First-principles data

Within r²SCAN, BaSrCa₄ in F4̄3m, #216 is found to have an ε″ (interband, 3 eV) of 1.2 and an ε″ (interband, 5 eV) of 2.7.
Within r2SCAN+rVV10, C₄H₉NO in P2₁/c, #14 is found to have a C11 of 17.9 GPa, a C12 of 9.9 GPa, a C13 of 10.6 GPa, a C22 of 21.5 GPa, a C23 of 7.3 GPa and a C33 of 28.8 GPa.
Within r²SCAN, Nb5Si2Sb in I4/mcm is found to have an avg. Bader charge (Nb) of 0.74 e, an avg. Bader charge (Si) of -1.20 e and an avg. Bader charge (Sb) of -1.29 e.
TaNbCrMn in P4mm, #99 was studied in r²SCAN, where its unscreened plasma energy of the conduction electrons equals 5.61 eV, its lowest of the three principal unscreened plasma energies equals 5.41 eV, its lowest-energy plasmon equals 11.14 eV, its absorptance averaged over the solar spectrum in the opaque limit equals 41 %, its luminous transmittance of a 10 nm thick film equals 13 % and its width of the energy range where the principal components of Re ε differ in sign equals 0.00 eV.
Within r²SCAN, LaThN₂ in R3̄m, #166 is found to have a DOS(E_F) (with SOC) of 0.33 per eV per atom.
CoNbTe2 in P21/c was studied in r2SCAN+rVV10, where its absolute value of the spin moment μ_S at the Co site (SOC included) equals 1.22 μB.
Within r²SCAN, Rb2PtF6 in P-3m1 is found to have a formation energy from the elements of -2.39 eV/atom.
CoNi₁₄Rh in Amm2, #38 was studied in r²SCAN, where its ħω_p equals 5.30 eV, its √⟨v_F²⟩ equals 3.24 ×10⁵ m/s, its product of electrical resistivity ρ and carrier mean free path λ equals 7.83 ×10⁻¹⁶ Ω m², its min. plasma freq. equals 4.87 eV, its maximum plasma frequency equals 5.51 eV and its ρλ product along the best axis equals 6.85 ×10⁻¹⁶ Ω m².
NbVS₅ in P2₁/m, #11 was studied in r2SCAN+rVV10, where its B/G ratio equals 1.36, its longitudinal wave speed c_L equals 4.56 km s⁻¹, its shear-wave speed c_s equals 2.78 km s⁻¹, its average speed of sound equals 3.07 km s⁻¹, its T_Debye equals 343 K and its minimum lattice thermal conductivity equals 0.79 W/m-K.
Mg₂PtBi in P4/mmm, #123 was studied in r²SCAN, where its shear modulus equals 6.6 GPa, its Young's modulus equals 19.2 GPa, its lateral contraction ratio ν equals 0.45, its density equals 8.94 g/cm³, its hydrostatic bulk modulus equals 61.0 GPa and its elastic anisotropy (universal index) equals 11.
Within r²SCAN, NiIn2S4 in Imma is found to have a b-axis hole effective mass of 0.57 m_e, a hole effective mass along [100] of 0.95 m_e and a hole effective mass along the c axis of 15 m_e.
Within r²SCAN, Ti₂VCuN in P4/mmm, #123 is found to have a 2p orbital population per N atom (occupied states) of 4.2 and a normalized first moment of the occupied N 2p projected density of states about E_F of -5.74 eV.
Within r²SCAN, Y₃Rh₂AuIn₃ in P6̄2m, #189 is found to have a shear modulus of 26.7 GPa, a Young's modulus of 73.7 GPa, a lateral contraction ratio ν of 0.38, a density of 8.61 g/cm³, a hydrostatic bulk modulus of 101 GPa and an elastic anisotropy (universal index) of 1.6.
Within r2SCAN+rVV10, C14H15BrO4S in P-1 is found to have an energy above the hull (EAH) of 220 meV/atom, a cohesive energy per atom of 4.78 eV/atom and a density of 1.71 g/cm³.
CdMoSbO6 in P42nm was studied in r2SCAN+U, where its formation energy from the elements equals -1.71 eV/atom.
ScCo2Al in Pmma was studied in r²SCAN, where its width of the energy range where the principal components of Re ε differ in sign equals 0.00 eV and its interband ε_2 averaged over 800–2500 nm equals 44.